Simulation summary

When the entrance-channel complex of the gas-phase RhF6 + SiH2Cl2 → RhClF5 + SiH2ClF exchange reaction (quartet state) is calculated with r2SCAN-D4//ωB97X-D3(BJ) (remark: not checked against measurements), the H_rel (298 K, separated reactants as zero) is -16.1 kJ mol⁻¹. When the reactant complex of the gas-phase reaction MoOCl4 + SiH3OH → MoO(OSiH3)Cl3 + HCl (singlet; second reactant: a molecular model of a lone silanol, in its smallest model; surface modeled: silica) is calculated with r2SCAN-D4//ωB97X-D3(BJ) (remark: not checked against measurements), the H_rel (298 K, separated reactants as zero) is -51.3 kJ mol⁻¹. We ran PBE0-D3(BJ)//ωB97X-D3(BJ) on the reactant complex (RC) for MoOF4 + HOSiH2OSiH2OH → MoO(OSiH2OSiH2OH)F3 + HF in the gas phase (singlet; second reactant: a molecular model of a pair of neighbouring silanols; surface modeled: silica) (remark: not checked against measurements) and found that its H_rel (298 K, separated reactants as zero) is -72.0 kJ mol⁻¹. We ran PBE0-D3(BJ)//ωB97X-D3(BJ) on the pre-reaction complex of the gas-phase protolysis WCl5 + (CH3)2NNH2 → W(CH3N(CH3)NH)Cl4 + HCl (S = 1/2) (remark: not checked against measurements; strong spin-orbit coupling is left out) and found that its H_rel (298 K, separated reactants as zero) is -114.5 kJ mol⁻¹. We ran PW6B95-D3(BJ)//ωB97X-D3(BJ) on the reactant complex of the gas-phase oxidative addition Ni(CO)3 + NH3 → NiH(NH2)(CO)3 (singlet) (remark: not checked against measurements) and found that its H_rel (298 K, separated reactants as zero) is -47.4 kJ mol⁻¹. When the product-complex minimum on the gas-phase potential energy surface for MoOCl4 + Si(OSiH3)3 → MoOCl3 + SiCl(OSiH3)3 (doublet; second reactant: a molecular model of an E′ centre, which is a threefold Si with an unpaired electron; surface modeled: silica) is calculated with PW6B95-D3(BJ)//ωB97X-D3(BJ) (remark: not checked against measurements), the H_rel (298 K, separated reactants as zero) is -353.7 kJ mol⁻¹. When the reactant complex of the gas-phase abstraction Rh(Me-amd)(CO)2 + OH → Rh(CH3NC(CH3)NCH2)(CO)2 + H2O (doublet; Me-amd: N,N'-dimethylacetamidinate) is calculated with r2SCAN-D4//ωB97X-D3(BJ) (remark: not checked against measurements), the H_rel (298 K, separated reactants as zero) is -125.8 kJ mol⁻¹. We ran r2SCAN-D4//ωB97X-D3(BJ) on the reactant complex of the gas-phase protolysis MoH2Cp2 + HCOOH → MoH(HCOO)Cp2 + H2 (singlet) (remark: not checked against measurements) and found that its H_rel (298 K, separated reactants as zero) is -39.6 kJ mol⁻¹. When the reactant complex for Si(OCH3)3(CH2CH2CH3) + cyclo[OSiH2OSiH2] → Si(OCH3)2(CH2CH2CH3)(OSiH2OSiH2OCH3) in the gas phase (singlet; second reactant: a molecular model of a siloxane ring of two Si; surface modeled: silica) is calculated with PBE0-D3(BJ)//ωB97X-D3(BJ) (remark: not checked against measurements), the H_rel (298 K, separated reactants as zero) is -33.2 kJ mol⁻¹. When the product complex of the gas-phase reaction Si(CH3)3(NHSi(CH3)3) + SiF(OH)(OSiH3)2 → Si(CH3)3(OSiF(OSiH3)2) + Si(CH3)3(NH2) (singlet; second reactant: a molecular model of a silanol beside a fluoride; surface modeled: silica) is calculated with ωB97M-V//ωB97X-D3(BJ) (remark: not checked against measurements), the H_rel (298 K, separated reactants as zero) is -89.8 kJ mol⁻¹. We ran ωB97M-V//ωB97X-D3(BJ) on the reactant complex of the gas-phase ligand exchange RuOF4 + AlH3 → RuH(O)F3 + AlH2F (singlet) (remark: not checked against measurements) and found that its H_rel (298 K, separated reactants as zero) is -42.5 kJ mol⁻¹. We ran PBE0-D3(BJ)//ωB97X-D3(BJ) on the reactant complex of the gas-phase reaction WCl5 + SiH3NHSiH3 → W(N(SiH3)2)Cl4 + HCl (doublet; second reactant: a molecular model of an imide bridge; surface modeled: silicon nitride) (remark: not checked against measurements; strong spin-orbit coupling is left out) and found that its H_rel (298 K, separated reactants as zero) is -76.1 kJ mol⁻¹. When the product complex of the gas-phase ligand exchange TiF4 + AlH3 → TiHF3 + AlH2F (singlet) is calculated with PBE0-D3(BJ)//ωB97X-D3(BJ) (remark: not checked against measurements), the H_rel (298 K, separated reactants as zero) is -95.9 kJ mol⁻¹. When an intermediate of the gas-phase ligand exchange TaI5 + Al(CH3)2Cl → TaClI4 + Al(CH3)2I (singlet, with both the old and the new bonds) is calculated with PW6B95-D3(BJ)//ωB97X-D3(BJ) (remark: not checked against measurements), the H_rel (298 K, separated reactants as zero) is -95.5 kJ mol⁻¹. When the reactant complex of the gas-phase abstraction Rh(C2H4)2(acac) + OH → Rh(CH3C(O)CHC(CH2)O)(C2H4)2 + H2O (doublet; acac: acetylacetonate) is calculated with ωB97M-V//ωB97X-D3(BJ) (remark: not checked against measurements), the H_rel (298 K, separated reactants as zero) is -108.8 kJ mol⁻¹. We ran r2SCAN-D4//ωB97X-D3(BJ) on the post-reaction complex of the gas-phase protolysis RuOF4 + N2H4 → RuO(NH2NH)F3 + HF (spin multiplicity 1) (remark: not checked against measurements; spin-contaminated) and found that its H_rel (298 K, separated reactants as zero) is -152.5 kJ mol⁻¹. When the reactant-side complex (gas-phase protolysis, WOCl4 + HCOOH → WO(HCOO)Cl3 + HCl) (spin multiplicity 1) is calculated with PBE0-D3(BJ)//ωB97X-D3(BJ) (remark: not checked against measurements), the H_rel (298 K, separated reactants as zero) is -65.3 kJ mol⁻¹. When the reactant-side complex (gas-phase protolysis, TiBr4 + HCOOH → Ti(HCOO)Br3 + HBr) (spin multiplicity 1) is calculated with ωB97M-V//ωB97X-D3(BJ) (remark: not checked against measurements), the H_rel (298 K, separated reactants as zero) is -33.9 kJ mol⁻¹. We ran PBE0-D3(BJ)//ωB97X-D3(BJ) on the reactant complex of the gas-phase reaction Si(CH3)3(N(CH3)2) + Si(OOH)(OSiH3)3 → Si(CH3)3(OOSi(OSiH3)3) + HN(CH3)2 (singlet; second reactant: a molecular model of a hydroperoxide; surface modeled: silica) (remark: not checked against measurements) and found that its H_rel (298 K, separated reactants as zero) is -57.4 kJ mol⁻¹. When an intermediate formed when MoCl4 undergoes gas-phase ligand exchange with AlH3 to yield MoHCl3 and AlH2Cl (triplet, both the breaking and the forming bonds present) is calculated with r2SCAN-D4//ωB97X-D3(BJ) (remark: not checked against measurements), the H_rel (298 K, separated reactants as zero) is -115.6 kJ mol⁻¹. We ran PW6B95-D3(BJ)//ωB97X-D3(BJ) on the reactant complex of the gas-phase protolysis Cu(iPr-amd) + HCl → CuCl + HiPr-amd (singlet; HiPr-amd: N,N'-diisopropylacetamidine, iPr-amd: N,N'-diisopropylacetamidinate) (remark: not checked against measurements) and found that its H_rel (298 K, separated reactants as zero) is -55.3 kJ mol⁻¹. When the reactant complex of the gas-phase ligand exchange Mo(CH2CHCH2)Cp(CO)2 + Al(CH3)3 → Mo(CH2CHCH2)(CH3)(CO)2 + Al(CH3)2Cp (spin multiplicity 1) is calculated with r2SCAN-D4//ωB97X-D3(BJ) (remark: not checked against measurements), the H_rel (298 K, separated reactants as zero) is -54.4 kJ mol⁻¹. When the reactant complex of the gas-phase reaction HfCpCl3 + cyclo[OSiH2OSiH2] → Hf(OSiH2OSiH2(cyclo[CHCHCHCHCH]))Cl3 (singlet; second reactant: a molecular model of a siloxane ring of two Si; surface modeled: silica) is calculated with ωB97M-V//ωB97X-D3(BJ) (remark: not checked against measurements), the H_rel (298 K, separated reactants as zero) is -75.9 kJ mol⁻¹. We ran PBE0-D3(BJ)//ωB97X-D3(BJ) on the product complex of the gas-phase protolysis Rh(MeCp)(chd) + HCl → Rh(chd)Cl + MeCpH (singlet; MeCpH: 1-methylcyclopentadiene, chd: 1,3-cyclohexadiene) (remark: not checked against measurements) and found that its H_rel (298 K, separated reactants as zero) is -15.3 kJ mol⁻¹. We ran PW6B95-D3(BJ)//ωB97X-D3(BJ) on the exit-channel complex of the gas-phase Pt(CH3)2(CO)2 + BH3 → PtH(CH3)(CO)2 + BH2CH3 ligand exchange (spin multiplicity 1) (remark: not checked against measurements) and found that its H_rel (298 K, separated reactants as zero) is -103.7 kJ mol⁻¹. When the reactant complex for HfI4 + Si(NH2)(OSiH3)3 → Hf(NHSi(OSiH3)3)I3 + HI in the gas phase (singlet; second reactant: a molecular model of an amino group on oxide; surface modeled: silicon oxynitride) is calculated with PBE0-D3(BJ)//ωB97X-D3(BJ) (remark: not checked against measurements), the H_rel (298 K, separated reactants as zero) is -119.5 kJ mol⁻¹. We ran PW6B95-D3(BJ)//ωB97X-D3(BJ) on an intermediate of the gas-phase ligand exchange Co(tmeda)Cl2 + BH3 → CoH(tmeda)Cl + BH2Cl (quartet, with both the old and the new bonds; tmeda: tetramethylethylenediamine) (remark: not checked against measurements) and found that its H_rel (298 K, separated reactants as zero) is -81.5 kJ mol⁻¹. When an intermediate of the gas-phase ligand exchange AlF3 + Al(C2H5)3 → Al(C2H5)F2 + Al(C2H5)2F (singlet, with both the old and the new bonds) is calculated with r2SCAN-D4//ωB97X-D3(BJ) (remark: not checked against measurements), the H_rel (298 K, separated reactants as zero) is -170.3 kJ mol⁻¹. When the reactant complex of the gas-phase abstraction Ir(MeCp)(chd) + Cl → Ir(cyclo[C(CH2)CHCHCHCH])(chd) + HCl (doublet; chd: 1,3-cyclohexadiene) is calculated with ωB97M-V//ωB97X-D3(BJ) (remark: not checked against measurements), the H_rel (298 K, separated reactants as zero) is -125.6 kJ mol⁻¹. When the product complex of the gas-phase protolysis Ir(C2H4)2Cp + HI → Ir(C2H4)2I + CpH (singlet) is calculated with ωB97M-V//ωB97X-D3(BJ) (remark: not checked against measurements), the H_rel (298 K, separated reactants as zero) is -42.9 kJ mol⁻¹. When the entrance-channel complex of the gas-phase SiH2I2 + Al(C2H5)3 → SiHI2CH2CH3 + AlH(C2H5)2 exchange reaction (spin multiplicity 1) is calculated with ωB97M-V//ωB97X-D3(BJ) (remark: not checked against measurements), the H_rel (298 K, separated reactants as zero) is -30.0 kJ mol⁻¹. When the entrance-channel complex of the gas-phase IrCl(CO)3 + Al(CH3)3 → Ir(CH3)(CO)3 + Al(CH3)2Cl exchange reaction (spin multiplicity 1) is calculated with r2SCAN-D4//ωB97X-D3(BJ) (remark: not checked against measurements), the H_rel (298 K, separated reactants as zero) is -50.8 kJ mol⁻¹.